Simulation summary

compound & symmetry & case & theory & remark & result \\
\hline
Al$_6$As$_2$PSb$_3$ & Cm & - & PBE+D3(BJ) & - & formation energy -0.22 eV per atom \\
CdHg2Zn2Te5 & Cm & - & DFT-LDA & doubtful: the gap is so narrow that the bands may be inverted & hole mass (harmonic mean over directions) 0.053 m_e \\
defect chalcopyrite ZnIn$_2$Se$_4$ & - & neutral In vacancy (site 2 of 2), 35-atom supercell at -1% equibiaxial strain parallel to (001), pure elements as reservoirs & r²SCAN & doubtful: it includes the strain energy of another functional's geometry & formation energy 3.77 eV \\
KLiTa$_2$O$_6$ & R3 & - & SevenNet-0 (machine-learned potential) & - & elastic constant C11 99.23 GPa; elastic constant C12 77.78 GPa; elastic constant C13 38.85 GPa; elastic constant C33 200.9 GPa; elastic constant C44 -462.2 GPa; highest zone-centre vibration of the computed cell 921.1 cm⁻¹ \\